Computed values

Formula & Case & Method & Bader charge of the reacting Co atom at the transition state [e] & Bader charge of the reacting Ru atom at the transition state [e] & Bader charge of the reacting C atom at the transition state [e] \\
\hline
clean (0001) surface of cobalt & reaction Ru(tmm)(CO)3 → Ru(tmm)(CO)2* + CO* (Ru(tmm)(CO)3 = tricarbonyl(trimethylenemethane)ruthenium) at a full inhibitor layer of 3-hexyne (bound by hexyne → C6H9* + ½ H2; 3.4 per nm²), surface cell area 1.47 nm² & r²SCAN+rVV10 & 0.01 & 0.85 & 1.12 \\